When Ta12AgIr14 (No. 42) is calculated with GGA-PBEsol, the average DOS within approximately ±0.4 eV of the Fermi level is 0.681 states/eV per atom.

We ran HSE12 on a (10-10)-oriented surface of BaLa2Se3 (No. 164) (7.5 Å film) and found that its average DOS within approximately ±0.2 eV of the Fermi level is 0.583 states/eV per atom.

We ran r²SCAN on a (1 0 0)-oriented surface of TmFe2Si2 (No. 139) (3.9 Å film) (remark: doubtful) and found that its surface energy per unit area is 1.75 J/m2.

We ran HSE on the (001) surface of Ba3Au2Ge4 (C2/m) (9.0 Å film) and found that its WF is 3.25 eV.

When substitutional Cu on the Si site (site 2 of 3) in HP2-SiS2 (1 in 12) is calculated with PET-OMat-S (machine-learned potential), the substitution energy E_sub is 3.51 eV.

When Ag7In3 (No. 12) is calculated with GAM, the calculated energy gap is 0.00 eV.

When a neutral missing Ta atom (site 3 of 3) in Ta3WS7Se (No. 8) (36-atom cell, from the pure elements) is calculated with PET-OMat-S (machine-learned potential) (remark: doubtful: it includes the strain energy of another functional's geometry), the formation energy E_f is 5.58 eV.

We ran HSE on the (110) surface of TiWCr2N2 (P4mm) (4.1 Å film) and found that its calculated energy gap is 0.00 eV.

We ran SOGGA on SrCu4Sn2 (No. 140) and found that its average DOS within approximately ±0.4 eV of the Fermi level is 0.296 states/eV per atom.

We ran r²SCAN on neutral antisite Sn on the Si sublattice (next to 4 Ge) in SnSi7C2Ge6 (No. 44) (32-atom cell) and found that its average outward relaxation of the first-neighbor shell around the defect is 0.182 Å and its maximum atomic displacement in the host lattice is 0.203 Å.

When InAl3B2As6 (No. 1) is calculated with TASK, the calculated maximum bandgap in the neighbourhood of the Fermi energy is 0.467 eV and the calculated HOMO-LUMO gap is 0.467 eV.

When substitutional Nb on the Ta site in Mg3TaPd4 (No. 123) (1 in 4) is calculated with r2SCAN+D3(BJ)-ATM, the average DOS within approximately ±0.4 eV of the Fermi level is 0.404 states/eV per atom.